DFT results

Within GGA-PBE, Zr substituting for Ti in LiTiO2 (space group I41/amd) (1 in 8) is found to have a density of states within about 0.4 eV of the Fermi energy of 0.313 states/eV per atom.
Within GGA-PBEsol, B_C (site 1 of 2) in Si2CGe (space group P3m1, No. 156) (site fraction 1/8) is found to have a density of states within about 0.4 eV of the Fermi energy of 0.150 states/eV per atom.
Within GGA-PBE, Nb_Pt in 1T-PtSe2 (space group P-3m1, No. 164) (+2.4% (0001) epitaxial strain, dopant fraction 1/9) is found to have a density of states within about 0.4 eV of the Fermi energy of 0.331 states/eV per atom.
Within AM05, CrB (space group Cmcm) is found to have a density of states within about 0.4 eV of the Fermi energy of 0.703 states/eV per atom.
Nb3Co3Ge2Si (space group P-62m, No. 189) was studied in revPBE (remark: doubtful: the average over energy may be far from the value at the Fermi level itself, and can even change the other way), where its density of states within about 0.4 eV of the Fermi energy equals 0.832 states/eV per atom.
Ge_Bi (site 2 of 2) in Ga4Bi3Sb (space group I4mm, No. 107) (site fraction 1/12) was studied in DFT-LDA (remark: doubtful), where its density of states within about 0.4 eV of the Fermi energy equals 0.344 states/eV per atom.
Au_Rh in RhCo (space group R-3m, No. 166) (site fraction 1/16) was studied in GGA-PBE, where its density of states within about 0.4 eV of the Fermi energy equals 1.359 states/eV per atom, its spin polarization near the Fermi level equals -35.14 % and its largest atomic spin magnetic moment equals 1.962 μB.
H_i⁰ in Co2NiSi6 (space group P-3m1, No. 164) (cell size N_atoms = 36) was studied in GGA-PBE, where its density of states within about 0.4 eV of the Fermi energy equals 0.208 states/eV per atom.
Within r²SCAN, Ni_Pt in RhPt (space group R-3m, No. 166) (25% Ni doping) is found to have a density of states within about 0.4 eV of the Fermi energy of 1.286 states/eV per atom, a spin polarization near the Fermi level of -13.94 % and a largest atomic spin magnetic moment of 1.143 μB.
Within GFN1-xTB (tight binding), Fe_Nb in NbWS4 (space group R3m, No. 160) (site fraction 1/4) is found to have a density of states within about 0.4 eV of the Fermi energy of 0.301 states/eV per atom.
Within DFT-LDA, Pb_Mo (next to 4 Nb and 4 W) in NbW2Mo2 (space group I4mm, No. 107) (10% Pb doping) is found to have a density of states within about 0.4 eV of the Fermi energy of 0.569 states/eV per atom.
Within LAK, Cd_In (4-fold site) in KAu4In6 (space group P-6m2, No. 187) (8.33% Cd doping) is found to have a density of states within about 0.4 eV of the Fermi energy of 0.335 states/eV per atom.